Calculated properties

Within PET-OMat-S (machine-learned potential), AuInTe4 (No. 12) (+3% equibiaxial strain in (001), other strain components zero) is found to have an energy relative to the unstrained structure of 9.691 meV atom⁻¹ and a mean biaxial stress (tension positive) of 1.621 GPa.
BeHg2Zn2Te5 (No. 160) was studied in PET-MAD-S 1.6 (machine-learned potential), where its Hill shear modulus equals 19.57 GPa, its aggregate Young's modulus Y (VRH) equals 51.16 GPa, its second-order elastic constant C11 equals 69.88 GPa, its second-order elastic constant C12 equals 28.92 GPa, its second-order elastic constant C13 equals 28.41 GPa and its second-order elastic constant C33 equals 89.56 GPa.
HfSiSe4 (I41/amd) was studied in DFT-PBEsol, where its volume equals 24.1 A^3/atom.
Within DFT (LDA), ordered Hg0.5Cd0.5Se0.75Te0.25 (No. 6) is found to have a volume of 29.3 A^3/atom.
Rb3RhH6 (No. 225) (uniaxially strained by -2.4% along [110]) was studied in hybrid DFT (HSE06), where its calculated band gap equals 4.60 eV.
PtRhB2 (No. 119) (pressurized to 1.5 GPa) was studied in DFT (r2SCAN), where its volumetric change equals -0.815 %.
Within DFT-PBEsol, SrAg2SiSTe3 (No. 8) is found to have a volume of 28.4 A^3/atom.
LiHSe (No. 160) was studied in DFT (r2SCAN) (remark: doubtful: it relaxed to a cell whose proportions differ from the given one's by over 8%), where its ΔHf equals -0.69 eV atom⁻¹.
LaYInAl (Imm2) was studied in PET-OMat-S (machine-learned potential), where its volume equals 27.2 A^3/atom.
Within DFT (r2SCAN), ScPt2Cu (No. 139) is found to have a ΔHf of -0.93 eV atom⁻¹.
Within HISS, MgTaCo2 (P4/mmm) (-0.8% biaxial strain in the (001) plane) is found to have a magnetization M of 0.56 μ_B/atom.
Within SevenNet-l3i5 (machine-learned potential), RuNiCuAl2 (No. 107) (uniaxially strained by +2.4% along [110]) is found to have an energy relative to the unstrained structure of 4.465 meV atom⁻¹ and a stress along the uniaxial loading direction (positive for tension) of 4.680 GPa.
Within hybrid DFT (HSE06), ordered Ta1.5Nb0.5TiC3 (No. 156) is found to have a near-Fermi-level density of states (DOS, window half-width ≈ 0.4 eV) of 0.243 states/eV per atom.
LuAgF4 (No. 123) was studied in DFT (r2SCAN), where its absorption edge at α = 10 μm⁻¹ equals 6.386 eV, its reflectivity at 589 nm equals 5.727 %, its index of refraction n for 589 nm light equals 1.629, its extinction coefficient k at 589 nm equals 0.000, its index of refraction n for 193 nm light equals 1.894 and its extinction coefficient k at 193 nm equals 0.158.
Within hybrid DFT (HSE06), Cu2ZnSiSSe3 (No. 8) is found to have an a of 7.699 Å, a b-axis length of 7.766 Å, a c-axis length of 6.710 Å, a volumetric mass density of 4.923 g/cm³, a nearest-neighbor distance averaged over all atoms of 2.274 Å and a conventional unit cell angle β of 124.6 °.
Co3Rh (No. 221) was studied in PET-OMat-S (machine-learned potential), where its longitudinal acoustic velocity (polycrystalline average) equals 4.897 km/s, its polycrystalline transverse sound velocity equals 2.974 km/s and its Debye temperature from elastic constants equals 428.9 K.